| Crystal | System | Theory | Remark | Share of the conduction band edge on Mn [%] | Spin splitting of the conduction band edge (minority minus majority) [eV] |
|---|---|---|---|---|---|
| F-43m InAs containing 5.6×10²⁰ cm⁻³ of Mn_In defects (3.12% of In sites) | periodic array of neutral dopants, at the undoped r2SCAN+rVV10 lattice, no spin-orbit coupling | r2SCAN | not checked against measurements | 0.7 | 0.025 |
| heavily Mn-doped 4H-SiC (P6_3mc) with 2.78% substitution on the Si sublattice (1.3×10²¹ cm⁻³) | periodic array of neutral dopants, site beside 4 C (quasi-cubic), at the undoped r2SCAN lattice, site symmetry 3m, no spin-orbit coupling | r2SCAN | not checked against measurements; another form is close in energy, and other methods may prefer it | 30 | -0.297 |